Calculated properties

| crystal | system | method | spin-up minus spin-down electron count in the atom's Voronoi cell [electrons] |
|---|---|---|---|
| c-Si | pair made of a Fe interstitial defect and a H interstitial defect, charge 0, spin 3/2, about Cs symmetry, nucleus: Si with 1 H at 1.58 Å, 3 Si at 2.32 to 2.39 Å and 1 Fe at 2.39 Å, 2.39 Å from the atom with the most spin | r²SCAN on HSE06 geometries | 0.035 |